Calculated properties

Compound & System & Method & Remark & Result \\
\hline
Ge-doped InGaZnO4 (R3m, 25% of Zn sites substituted, 3.1×10²¹ cm⁻³) & gallium and zinc occupying different crystal layers, neutral dopant superlattice, r2SCAN cell parameters of the undoped host, site symmetry m (Cs), SOC excluded & TASK on r2SCAN geometries & not checked against measurements; the host is distorted throughout the cell; the valence band edge is ill-defined & shift on doping of the fourth-lowest level into which the valence band edge splits 1.178 eV; spectral weight of the fourth-lowest level into which the valence band edge splits 10 % \\
P-4m2 InAlP2 doped with 1.4×10^21 cm^-3 Ge on P sites (6.25% substitution) & ordered alloy, periodic dopants in charge state q = 0, undoped lattice parameters from r2SCAN, w/o SOC & r2SCAN & not checked against measurements & shift on doping of the fourth-lowest level into which the valence band edge splits (minority spin) 0.486 eV; spectral weight of the fourth-lowest level into which the valence band edge splits (minority spin) 33 % \\
Si3Ge in the P-4m2 structure with 2.08% substitution of Si by Cd (7.5×10²⁰ cm⁻³) & ordered-alloy crystal, periodically repeated neutral dopant, C2v site next to 2 Si and 2 Ge, fixed undoped r2SCAN cell, no spin–orbit coupling & TASK on r2SCAN geometries & not checked against measurements; another form is close in energy, and other methods may prefer it; its carriers are neither clearly free nor bound; the valence band edge is ill-defined & shift on doping of the fourth-lowest level into which the valence band edge splits 0.383 eV; spectral weight of the fourth-lowest level into which the valence band edge splits 35 % \\